Calculated properties

Mg3HgZn2Te6 (P3m1)
functional: PET-OMat-S+D3(BJ) (machine-learned potential)
lowest optical phonon at the zone centre (negative if imaginary): 16.07 cm⁻¹

MgAl2GeN4 (I-42m)
functional: PET-OMat-S (machine-learned potential)
lowest optical phonon at the zone centre (negative if imaginary): 277.2 cm⁻¹